crystal & space group & case & theory & result \\
\hline
CaCuO2 & P4/mmm & Ga substituting for Cu, 1 in 8 & r2SCAN & lattice constant a 3.854 Å; lattice constant c 3.157 Å; mean distance from the doped site to its 4 nearest neighbours 1.893 Å; change in volume per atom 0.878 % \\
In3AuMg12 & P4/mmm & substitutional Pb on the In site (Pb(In)) (site 1 of 2), substitution level 1/6 & r2SCAN & lattice constant a 4.423 Å; lattice constant c 17.58 Å; mean distance from the doped site to its 12 nearest neighbours 3.172 Å; change in volume per atom 0.558 % \\
L12 Pd3Fe & - & substitutional Zr on the Fe site (Zr(Fe)), substitution level 1/8 & PBEsol & lattice constant a 3.848 Å; mean distance from the doped site to its 12 nearest neighbours 2.761 Å; change in volume per atom 1.719 % \\
wurtzite GaAs & - & substitutional Au on the Ga site (Au(Ga)), substitution level 1/18 & r2SCAN & lattice constant a 3.989 Å; lattice constant c 6.623 Å; mean distance from the doped site to its 4 nearest neighbours 2.501 Å; change in volume per atom 0.331 % \\
Ga3P2As & Pmn21 & Sb substituting for As, 1 in 4 & r2SCAN & lattice constant a 3.932 Å; lattice constant b 11.82 Å; lattice constant c 5.549 Å; mean distance from the doped site to its 4 nearest neighbours 2.573 Å; change in volume per atom 2.102 % \\
Mo2NbTa2S10 & P1 & - & r2SCAN+D3(BJ) & lattice constant a 3.271 Å; lattice constant b 6.345 Å; lattice constant c 14.25 Å \\
rock-salt GaN & - & substitutional Al on the Ga site (Al(Ga)), 6.25% Al-doped & HSE06 & lattice constant a 4.199 Å; mean distance from the doped site to its 6 nearest neighbours 2.064 Å; change in volume per atom -0.724 % \\
LiScTi2O6 & R3 & Hf substituting for Ti (6-fold site), 1 in 8 & HSE06 & lattice constant a 5.150 Å; lattice constant c 13.81 Å; mean distance from the doped site to its 6 nearest neighbours 2.074 Å; change in volume per atom 2.063 % \\